[PBEsol] Au3In4Bi3 [P3m1], (11-20) surface, 4.4 Å film: surface energy = 0.46 J/m2
[LDA] PbSnSSe [P21/m], (010) surface, 8.4 Å film (remark: doubtful: it includes the strain energy of another functional's geometry): surface energy = 0.33 J/m2
[HSE12s] Hf2WTiC4 [R3m], (11-20) face, d_slab = 7.9 Å (remark: doubtful: it includes the strain energy of another functional's geometry): surface energy = 3.53 J/m2
[N12] Ag5Cu2 [C2/m], (100) face, d_slab = 9.5 Å (remark: doubtful: it includes the strain energy of another functional's geometry): surface energy = 1.17 J/m2
[SG4] Y3Pt2Ni [P4/mmm], (101) face, d_slab = 13.0 Å (remark: doubtful: it includes the strain energy of another functional's geometry): surface energy = 1.56 J/m2
[r2SCAN+SOC] Y2ScGe2 [P4/mbm], (100) surface, 10.9 Å film (remark: doubtful: it includes the strain energy of another functional's geometry): surface energy = 1.56 J/m2
[HSEsol] TiAg4 [I4/m], (100) face, d_slab = 9.6 Å (remark: doubtful: it includes the strain energy of another functional's geometry): surface energy = 1.79 J/m2
[r2SCAN] Ti3TaIn2 [P-3m1], (10-10) face, d_slab = 12.1 Å: surface energy = 1.96 J/m2
[HISS] Sc2IrPt [P4/mmm], (110) face, d_slab = 9.1 Å (remark: doubtful: it includes the strain energy of another functional's geometry): surface energy = 1.69 J/m2
[MACE-MPA-0 (machine-learned potential)] Zr6N2O [Pnnm], (001) face, d_slab = 19.5 Å: surface energy = 1.98 J/m2
[HSE06] PdAuNiSn2 [P3m1], (11-20) face, d_slab = 8.7 Å (remark: doubtful: it includes the strain energy of another functional's geometry): surface energy = 0.89 J/m2
[r2SCAN] MgScZn3 [Cmcm], (001) face, d_slab = 8.7 Å: surface energy = 1.38 J/m2
[mBEEF] SrCa2Ir [Cmcm], (001) face, d_slab = 9.2 Å (remark: doubtful: it includes the strain energy of another functional's geometry): surface energy = 0.45 J/m2
[LDA] HgZnO2 [R-3m], (10-10) surface, 5.5 Å film: surface energy = 1.05 J/m2
[PET-OMat-S (machine-learned potential)] U2RuC2 [I4/mmm], (001) face, d_slab = 6.2 Å: surface energy = 1.84 J/m2
[HISS] NbWMo4 [Cmm2], (100) face, d_slab = 4.7 Å (remark: doubtful: it includes the strain energy of another functional's geometry): surface energy = 3.84 J/m2
[PBEsol] MoCo2Al [P4/mmm], (110) face, d_slab = 5.7 Å: surface energy = 2.91 J/m2
[r2SCAN] SrBi2O6 [P-31m], (11-20) face, d_slab = 11.2 Å: surface energy = 1.07 J/m2
[r2SCAN+SOC] TiWMoAl [F-43m], (110) face, d_slab = 4.4 Å: surface energy = 2.29 J/m2
[TM] PdAuIn2 [Fm-3m], (110) face, d_slab = 7.0 Å (remark: doubtful: it includes the strain energy of another functional's geometry): surface energy = 0.92 J/m2
[LDA] ScAl2Si2 [P-3m1], (0001) face, d_slab = 12.3 Å (remark: doubtful: it includes the strain energy of another functional's geometry): surface energy = 1.12 J/m2
[r2SCAN] InAl3P2Sb2 [P3m1], (11-20) face, d_slab = 4.2 Å: surface energy = 0.52 J/m2
[PBEsol] CoAg [P-3m1], (10-10) face, d_slab = 7.0 Å: surface energy = 1.33 J/m2
[PBEsol] Nb4NiInC2 [P-6m2], (11-20) face, d_slab = 4.7 Å: surface energy = 2.58 J/m2
[PBEsol+SOC] MnP-type FeAs, (001) face, d_slab = 5.9 Å (remark: not the ground state): surface energy = 1.76 J/m2
[r2SCAN] Heusler Ni2MnSn [Fm-3m], (110) face, d_slab = 8.4 Å (remark: doubtful: it includes the strain energy of another functional's geometry): surface energy = 1.29 J/m2
[r2SCAN] Hf3Zn2In [P4/mmm], (110) face, d_slab = 8.5 Å: surface energy = 1.65 J/m2
[HSE06] Au3In4Sb2 [Immm], (010) face, d_slab = 9.4 Å (remark: doubtful: it includes the strain energy of another functional's geometry): surface energy = 0.43 J/m2
[LDA] Mg2Pd [I4/mcm], (100) surface, 6.3 Å film (remark: doubtful: it includes the strain energy of another functional's geometry): surface energy = 1.34 J/m2
[MACE-MPA-0 (machine-learned potential)] Ba2MgSn6 [P-3m1], (11-20) face, d_slab = 6.9 Å: surface energy = 0.43 J/m2
[LDA] TlCdInBr6 [P312], (11-20) face, d_slab = 3.5 Å (remark: doubtful: it includes the strain energy of another functional's geometry): surface energy = 0.20 J/m2
[r2SCAN+rVV10] BaSc4Al5 [P4/mmm], (101) face, d_slab = 13.6 Å (remark: doubtful: it includes the strain energy of another functional's geometry): surface energy = 1.41 J/m2